Calculated properties

Compound  System  Theory  Remark  Adsorption energy (negative if bound) [eV]
RuCl2(CO)3 adsorbed on CO-precovered Ru(0001) with 7.9 CO per nm²  slab area 1.02 × 10⁻¹⁴ cm² per cell  rev-vdW-DF2  this method missed its lab check on clean surfaces  -2.67